First-principles data

According to DFT (PBEsol), LaSc2Zn in P4/mmm (remark: doubtful) has a mean Fermi velocity of 2.810 10⁵ m/s.
According to DFT (r2SCAN), Re3Ga in Fm-3m (on the lattice of Mn3Ga) (remark: doubtful) has a mean Fermi velocity of 3.580 10⁵ m/s.
At the AM05 level, Sc₂NiAl in P4/mmm (fixed Sc₂NiIn cell) (remark: doubtful) shows a mean Fermi velocity of 4.043 10⁵ m/s.
According to WC, Ti3Ge in Pm-3m (remark: doubtful) has a mean Fermi velocity of 2.140 10⁵ m/s.
According to DFT (PBEsol), RuNi₂Ag in R3̄m (fixed CoNi₂Ag cell) (remark: doubtful) has a mean Fermi velocity of 3.272 10⁵ m/s.
According to DFT (PBEsol), Au₃Ge in Pm3̄m (remark: doubtful) has a mean Fermi velocity of 8.838 10⁵ m/s.
According to hybrid DFT (HSE06), ordered ScTe₀.₅S₀.₅ in R3m (+2% biaxial strain parallel to (112̄0)) has a mean Fermi velocity of 3.215 10⁵ m/s, an energy relative to the unstrained cell of 9.494 meV/atom and a mean in-plane stress, positive in tension of 3.554 GPa.
At the OFR2 level, ZnRh₂Pt in I4/mmm shows a mean Fermi velocity of 1.919 10⁵ m/s.
At the rSCAN level, TiCuZnCd in Pmmm (remark: doubtful) shows a mean Fermi velocity of 3.449 10⁵ m/s.
According to hybrid DFT (HSE06), CuSn₂Sb in R3m (remark: doubtful) has a mean Fermi velocity of 10.06 10⁵ m/s.
At the hybrid DFT (HSE06) level, Li2In in I4/mmm (on the lattice of Mg2In) (remark: doubtful) shows a mean Fermi velocity of 9.139 10⁵ m/s.
According to MVS, ordered In₀.₅Ga₀.₅Te in P4/mmm (at p = 6 GPa) (remark: doubtful) has a mean Fermi velocity of 7.933 10⁵ m/s.
According to DFT-LDA, BaAgSn in P-6m2 has a mean Fermi velocity of 5.528 10⁵ m/s.
At the DFT-LDA level, germanium antimonide (GeSb) in Fm3̄m (fixed AuSb cell) (remark: doubtful) shows a mean Fermi velocity of 15.00 10⁵ m/s.
According to MS2, CuLi in Pm3̄m (remark: doubtful) has a mean Fermi velocity of 9.270 10⁵ m/s.
According to MN12-SX, L1₂-ordered Pd₃Ag (-2.25% biaxial strain parallel to (001)) (remark: doubtful) has a mean Fermi velocity of 6.413 10⁵ m/s.
According to mBEEF, L12 MgAl₃ (remark: doubtful) has a mean Fermi velocity of 12.91 10⁵ m/s.
At the PBEsol+SOC level, CaPtAs in P6̄m2 (remark: doubtful) shows a mean Fermi velocity of 6.313 10⁵ m/s.
According to hybrid DFT (HSE06), MoAu in Pmmn (fixed TaAu cell) (remark: doubtful) has a mean Fermi velocity of 4.567 10⁵ m/s.
At the DFT (r2SCAN) level, NiAs-type titanium(II) selenide (+1% biaxial strain parallel to (112̄0)) (remark: doubtful) shows a mean Fermi velocity of 2.392 10⁵ m/s.
At the DFT (r2SCAN) level, B2 MnPd (shear strain of +5.4% between the [110] and [001] directions) (remark: not the ground state; doubtful) shows a mean Fermi velocity of 5.608 10⁵ m/s.
According to DFT (r2SCAN), ordered Ti₀.₅Zr₀.₅Zn in Fm3̄m (remark: doubtful) has a mean Fermi velocity of 2.616 10⁵ m/s.
At the DFT (r2SCAN) level, TiZnIn₂ in P4/mmm (remark: doubtful) shows a mean Fermi velocity of 6.347 10⁵ m/s.
According to hybrid DFT (HSE06), Pd2In in R3m (remark: doubtful) has a mean Fermi velocity of 8.345 10⁵ m/s.